DFT results

Formula, Space group, Case, Functional, Remark, Result, experiment
2H-metallic silver, -, +1% biaxial strain in the (0001) plane, DFT (PBE), -, lowest optical phonon at the zone centre (negative if imaginary) 67.73 cm⁻¹, -
Sr₂SeO, P4/mmm, -, DFT (PBE), -, volume 25 Å³ per atom, -
GaSb (gallium(III) antimonide), -, +3% uniaxial strain along [001], PW91, -, "energy relative to the unstrained cell 4.379 meV/atom; uniaxial stress, positive in tension 1.696 GPa", -
C (carbon), Fd3̄m, +0.8% biaxial strain in the (001) plane, revPBE, -, computed band gap 3.9 eV, "unstrained C (diamond, Fd-3m): band gap 5.5 eV (bulk)"
cubic trisodium antimonide, -, -, DFT-LDA, without LO-TO splitting, highest zone-center phonon frequency 174 cm⁻¹, -
B₂AsSb, P4̄m2, -, PET-OMat-S (machine-learned potential), -, volume 16 Å³ per atom, -
ZrNbSi₂, R3̄m, -, DFT (PBEsol), -, volume 18 Å³ per atom, -
PtIn2, Fm-3m, -, DFT (PBEsol), doubtful, resistivity at 300 K 6 μΩ cm, -
vacancy-ordered double perovskite Cs2TeCl6, Fm-3m, -, WC, doubtful: it includes the strain energy of another functional's geometry, formation energy -1.4 eV per atom, -
TiSi₂C₃, P3m1, -0.75% biaxial strain in the (0001) plane, DFT (PBEsol), -, "energy relative to the unstrained cell 2.081 meV/atom; mean in-plane stress, positive in tension -3.586 GPa", -
wurtzite MgSe, P63mc, -, PET-OMAD-S (machine-learned potential), -, elastic constant C44 10.35 GPa; Poisson's ratio (Hill average) 0.393; longitudinal speed of sound in a polycrystal 4.409 km/s; transverse speed of sound in a polycrystal 1.852 km/s; elastic Debye temperature 210.1 K, -
AlGaN₂, P4̄m2, -, MACE-MPA-0 (machine-learned potential), -, volume 11 Å³ per atom, -